PbSnS2 [R-3m, rhombohedral] | DFT-HSE06 | formation energy per atom -0.46 eV/atom
AuCu5In2 [I4/mmm, tetragonal] | DFT-r2SCAN | formation energy per atom 0.00 eV/atom
SrPdIrGe2 [I-4m2, tetragonal] | DFT-HSE06 | formation energy per atom -0.71 eV/atom
CdPbSeTe [P3m1, trigonal] | r²SCAN+D3(BJ) | formation energy per atom -0.39 eV/atom
CdIn2Te2Se2 [C2] | DFT-PBEsol | formation energy per atom -0.42 eV/atom
CaAg3Ga2 [Cmmm] | DFT (LDA) | formation energy per atom -0.30 eV/atom
CsRbLi2BrCl3 [Cm, monoclinic] | DFT-PBEsol | formation energy per atom -1.90 eV/atom
Cu6SnWSe8 [F-43m, cubic] | vdW-DF3-opt1 | formation energy per atom -0.26 eV/atom
In2Ge2Ga2TeSe5 [Amm2, orthorhombic] | DFT (LDA) (remark: doubtful: it includes the strain energy of another functional's geometry) | formation energy per atom -0.32 eV/atom
TiPtO4 [I4_1md, tetragonal] | vdW-DF-C09 (remark: doubtful: it includes the strain energy of another functional's geometry) | formation energy per atom -2.11 eV/atom
Cs2InAs [Amm2, orthorhombic] | DFT-PBEsol | formation energy per atom -0.33 eV/atom
MgIr4Zn2Ga [P4/mmm, tetragonal] | DFT (LDA) (remark: doubtful: it includes the strain energy of another functional's geometry) | formation energy per atom -0.26 eV/atom
TiRhCu2 [I4/mmm, tetragonal] | DFT-PBEsol | formation energy per atom -0.40 eV/atom
TiCoAg [I4mm, tetragonal] | SCAN+rVV10 | formation energy per atom -0.05 eV/atom
VWCN [P3m1, trigonal] | DFT-r2SCAN | formation energy per atom -0.67 eV/atom
Nb2Al [Fmmm, orthorhombic] | DFT-HSE06 (remark: doubtful: it includes the strain energy of another functional's geometry) | formation energy per atom -0.25 eV/atom
MgHg2Zn2S5 [Imm2] | DFT-PBEsol | formation energy per atom -0.68 eV/atom
KRb3F8 [Immm, orthorhombic] | DFT-PBEsol | formation energy per atom -1.71 eV/atom
Ti2NbIr9 [P-3m1, trigonal] | DFT (LDA) | formation energy per atom -0.71 eV/atom
Tl2ZrCl4I2 [C2/m, monoclinic] | rSCAN (remark: doubtful: it includes the strain energy of another functional's geometry) | formation energy per atom -1.54 eV/atom
Zn4S3Te [P-4m2, tetragonal] | PBEsol+D3 | formation energy per atom -0.65 eV/atom
NbRh2 [Fd-3m, cubic] | SCAN | formation energy per atom -0.23 eV/atom
HfTiNbAu [P4mm, tetragonal] | DFT-PBEsol | formation energy per atom -0.29 eV/atom
Sr3ZnGa3Si2 [P-62m] | TM | formation energy per atom -0.35 eV/atom
VMoP2 [Pmm2, orthorhombic], (1+1) SL | r²SCAN+rVV10 | formation energy per atom -0.82 eV/atom
C7Ge4Si [P3m1, trigonal] | DFT-r2SCAN | formation energy per atom 0.80 eV/atom
Ba4BiP3O10 [P1, triclinic] | SevenNet-0+D3(BJ) (machine-learned potential) | formation energy per atom -2.40 eV/atom
CrAuSe4 [P2/m, monoclinic] | DFT (LDA) (remark: doubtful: it includes the strain energy of another functional's geometry) | formation energy per atom -0.16 eV/atom
Ga3PAs2 [P6_3mc, hexagonal] | PET-MAD-S 1.6 (machine-learned potential) | formation energy per atom -0.45 eV/atom
BaPdAgGa [R3m, rhombohedral] | DFT-PBEsol | formation energy per atom -0.46 eV/atom
InBiS3 [C2/m, monoclinic] | r²SCAN+D4 (remark: doubtful: it includes the strain energy of another functional's geometry) | formation energy per atom -0.58 eV/atom
D019 MoRh3 [P6_3/mmc, hexagonal] | PET-OMAD-S (machine-learned potential) | formation energy per atom -0.28 eV/atom